Computed values

amorphous InGaZnO4 of low density (5.53 g/cm³), O atom (neighbours Ga at 1.82 Å (which has 4 O), Ga at 1.84 Å (4 O), Zn at 1.97 Å (3 O); 2.66 Å from the defect) at an O vacancy (charge 0; the missing O was bonded to 2 Ga and 2 Zn; nearest metals Ga at 1.2 Å, Zn at 1.8 Å, Zn at 1.9 Å, Ga at 2.6 Å and Ga at 2.9 Å) by r²SCAN with half a core hole (remark: such values missed their lab check; a learned potential made the glass) => E<sub>onset</sub>(with defect) − E<sub>onset</sub>(without defect) for the same atom's O K-edge absorption -0.17 eV, O K-edge absorption centroid shift relative to the same atom without the defect -0.12 eV
amorphous indium-gallium oxide (2:1 In:Ga), O atom (neighbours In at 2.05 Å (which has 5 O), In at 2.06 Å (5 O), In at 2.16 Å (6 O); 2.6 Å from the defect) at an O vacancy (charge +2; the missing O was bonded to 4 In; nearest metals In at 2.3 Å, In at 2.4 Å, In at 2.5 Å, In at 2.8 Å and In at 3.0 Å) by r²SCAN with a full core hole (remark: such values missed their lab check; a learned potential made the glass) => E<sub>onset</sub>(with defect) − E<sub>onset</sub>(without defect) for the same atom's O K-edge absorption -0.19 eV, O K-edge absorption centroid shift relative to the same atom without the defect 0.04 eV
amorphous In-Ga oxide (In:Ga = 1:5), O atom (neighbours Ga at 1.85 Å (which has 4 O), Ga at 1.90 Å (5 O), In at 2.10 Å (6 O); 2.37 Å from the defect) at an O vacancy (charge +2; the missing O was bonded to 1 In and 2 Ga; nearest metals In at 2.3 Å, Ga at 2.5 Å, Ga at 2.9 Å, Ga at 3.1 Å and Ga at 3.3 Å) by r²SCAN with half a core hole (remark: such values missed their lab check; a learned potential made the glass; includes a lasting rearrangement of the glass) => E<sub>onset</sub>(with defect) − E<sub>onset</sub>(without defect) for the same atom's O K-edge absorption -1.00 eV, O K-edge absorption centroid shift relative to the same atom without the defect 0.27 eV